DFT results

When the gas-phase ligand exchange Si(CH3)4 + Zn(C2H5)2 → Si(CH2CH3)(CH3)3 + Zn(C2H5)(CH3) is calculated with PW6B95-D3(BJ)//ωB97X-D3(BJ) (remark: not checked against measurements), the H(TS) − H(separated reactants) at 298 K on the singlet (S = 0) surface is 200.2 kJ mol⁻¹.
When the gas-phase protolysis NbF5 + (CH3)2NNH2 → Nb(CH3N(CH3)NH)F4 + HF is calculated with CCSD(T)//ωB97X-D3(BJ) (remark: the same calculation in ωB97M-V missed its lab check on activation energies; the saddle lies below the separated products; its basis overbinds saddles with such heavy atoms, so the barrier is probably too low), the H(TS) − H(separated reactants) at 298 K on the singlet (S = 0) surface is -12.5 kJ mol⁻¹.
We ran PBE0-D3(BJ)//ωB97X-D3(BJ) on the gas-phase reaction Hf(CH3O)(MeCp)2(CH3) + B(OH)(OSiH3)2 → Hf(OB(OSiH3)2)(MeCp)2(CH3) + CH3OH (second reactant: a molecular model of boron's hydroxyl; surface modeled: silica) (remark: not checked against measurements) and found that its H(TS) − H(separated reactants) at 298 K on the singlet (S = 0) surface is -6.1 kJ mol⁻¹.
When the gas-phase reaction Ti(N(CH3)2)4 + SiH(NH2)3 → TiH(N(CH3)2)3 + Si(NH2)3(N(CH3)2) (second reactant: a molecular model of a hydride on nitride; surface modeled: silicon nitride) is calculated with PW6B95-D3(BJ)//ωB97X-D3(BJ) (remark: not checked against measurements), the H(TS) − H(separated reactants) at 298 K on the singlet (S = 0) surface is 46.5 kJ mol⁻¹.
We ran PBE0-D3(BJ) on the gas-phase reaction WO2F2 + NH3 → WO2F(NH2) + HF (remark: not checked against measurements; the saddle lies below the separated products; the barrier from the reactants' complex may be much higher) and found that its one-step activation enthalpy at 298 K relative to the separated reactants is 26.4 kJ mol⁻¹ and its entropy of activation at 298 K and 1 bar (elementary step, from separated reactants) is -146 J/(mol K).
When the gas-phase reaction Cd(NEtMe)2 → Cd(NHMe)(NEtMe) + C2H4 is calculated with r²SCAN-D4//PBE0-D3(BJ) (remark: not checked against measurements; a lower saddle may have been missed), the HTS − H_reactants at 298 K, single step is 231.1 kJ mol⁻¹.
When the gas-phase abstraction Ru(EtCp)2 + H → Ru(cyclo[C(CHCH3)CHCHCHCH])(EtCp) + H2 is calculated with PBE0-D3(BJ)//ωB97X-D3(BJ) (remark: the same calculation in ωB97M-V missed its lab check on activation energies), the activation enthalpy ΔH‡ at 298 K for the doublet pathway from isolated reactants is 8.6 kJ mol⁻¹.
When the gas-phase reaction BCl2(NHiPr) → BHCl2 + HN=CMe2 is calculated with CCSD(T)//PBE0-D3(BJ) (remark: not checked against measurements), the HTS − H_reactants at 298 K, single step is 227.4 kJ mol⁻¹.
We ran r²SCAN-D4//PBE0-D3(BJ) on the gas-phase reaction HfMe4 + NH3 → HfMe3(NH2) + CH4 (remark: not checked against measurements; the barrier from the reactants' complex may be much higher) and found that its one-step activation enthalpy at 298 K relative to the separated reactants is 23.8 kJ mol⁻¹.
When the gas-phase reaction ZrCp2(OiPr)2 → ZrCp2(OH)(OiPr) + propene is calculated with ωB97M(2)//PBE0-D3(BJ) (remark: not checked against measurements), the HTS − H_reactants at 298 K, single step is 262.1 kJ mol⁻¹.
We ran ωB97M-V//PBE0-D3(BJ) on the gas-phase reaction BiH2(iPr) → BiH + C3H8 (remark: not checked against measurements; the products need a change of spin) and found that its HTS − H_reactants at 298 K, single step is 144.6 kJ mol⁻¹, its single-step Gibbs free energy barrier at 298 K and 1 bar is 144 kJ mol⁻¹, its single-step Gibbs free energy barrier at 500 K and 1 bar is 144 kJ mol⁻¹ and its single-step Gibbs free energy barrier at 700 K and 1 bar is 144 kJ mol⁻¹.
We ran ωB97M(2)//PBE0-D3(BJ) on the gas-phase reaction Ti(NEt2)4 → Ti(NHEt)(NEt2)3 + C2H4 (remark: not checked against measurements) and found that its HTS − H_reactants at 298 K, single step is 260.5 kJ mol⁻¹.
When the gas-phase reaction MoO2Br2 + cyclo[OSiH2OSiH2OSiH2] → MoO2(OSiH2OSiH2OSiH2Br)Br (second reactant: a molecular model of a siloxane ring of three Si; surface modeled: silica) is calculated with PW6B95-D3(BJ)//ωB97X-D3(BJ) (remark: not checked against measurements), the H(TS) − H(separated reactants) at 298 K on the singlet (S = 0) surface is 82.0 kJ mol⁻¹.
When the gas-phase reaction BMe2(OiPr) → BHMe2 + Me2CO is calculated with CCSD(T)//PBE0-D3(BJ) (remark: not checked against measurements), the HTS − H_reactants at 298 K, single step is 209.0 kJ mol⁻¹.
We ran ωB97M-V//PBE0-D3(BJ) on the gas-phase reaction Si(CH3)3(OC(CH3)(CHC(CH3)(O))) → Si(CH2)(CH3)(OC(CH3)(CHC(CH3)(O))) + CH4 (remark: this method missed its lab check on main-group barriers) and found that its transition-state enthalpy relative to reactants at 298 K, one step is 305.3 kJ mol⁻¹.
When the gas-phase reaction Zn(C2H5)(dmap) → Zn(C2H5)(CH3) + CH3N(CH3)CH2CHO (dmap: 1-dimethylamino-2-propoxide) is calculated with ωB97M(2)//PBE0-D3(BJ) (remark: the same calculation in ωB97M-V missed its lab check on main-group barriers), the transition-state enthalpy relative to reactants at 298 K, one step is 201.2 kJ mol⁻¹.
We ran ωB97M(2)//PBE0-D3(BJ) on the gas-phase reaction Al(C2H5)2(acac) → AlH(C2H5)(acac) + C2H4 (acac: acetylacetonate) (remark: the same calculation in ωB97M-V missed its lab check on main-group barriers) and found that its transition-state enthalpy relative to reactants at 298 K, one step is 229.2 kJ mol⁻¹.
We ran ωB97M-V//ωB97X-D3(BJ) on the abstraction reaction Ga(C2H5)3 + H → Ga(C2H4)(C2H5)2 + H2 in the gas phase (remark: this method missed its lab check on activation energies) and found that its activation enthalpy ΔH‡ at 298 K for the doublet pathway from isolated reactants is 18.6 kJ mol⁻¹.
We ran ωB97M-V//PBE0-D3(BJ) on the gas-phase reaction Al(CH3CH(CH2)CH3)2Cl → AlH(CH3CH(CH2)CH3)Cl + CH3C(CH2)CH3 (remark: this method missed its lab check on main-group barriers) and found that its transition-state enthalpy relative to reactants at 298 K, one step is 112.3 kJ mol⁻¹.
We ran ωB97M(2)//PBE0-D3(BJ) on the gas-phase reaction ZnCl(OiPr) → ZnCl(OH) + propene (remark: not checked against measurements) and found that its HTS − H_reactants at 298 K, single step is 248.5 kJ mol⁻¹.
We ran PW6B95-D3(BJ)//ωB97X-D3(BJ) on the gas-phase abstraction Ru(CH2CHCHCH2)(PhEt) + Cl → Ru(cyclo[C(CHCH3)CHCHCHCHCH])(CH2CHCHCH2) + HCl (PhEt: ethylbenzene) (remark: the same calculation in ωB97M-V missed its lab check on activation energies) and found that its activation enthalpy ΔH‡ at 298 K for the doublet pathway from isolated reactants is -59.7 kJ mol⁻¹.
We ran r²SCAN+rVV10//PBE0-D3(BJ) on the gas-phase reaction NH2CH2CH2NH2 → CH2CHNH2 + NH3 (remark: the same calculation in ωB97M-V missed its lab check on main-group barriers) and found that its transition-state enthalpy relative to reactants at 298 K, one step is 285.5 kJ mol⁻¹.
When the gas-phase oxidative addition Rh(CH2CHCH2)(CO)2 + NH3 → RhH(CH2CHCH2)(NH2)(CO)2 is calculated with r²SCAN-D4//ωB97X-D3(BJ) (remark: the same calculation in ωB97M-V missed its lab check on activation energies), the H(TS) − H(separated reactants) at 298 K on the singlet (S = 0) surface is 145.4 kJ mol⁻¹.
When the gas-phase reaction ZrCp2Cl2 + H2O → ZrCpCl2(OH) + CpH is calculated with PBE0-D3(BJ) (remark: not checked against measurements; the barrier from the reactants' complex may be much higher), the one-step activation enthalpy at 298 K relative to the separated reactants is 85.1 kJ mol⁻¹ and the entropy of activation at 298 K and 1 bar (elementary step, from separated reactants) is -144 J/(mol K).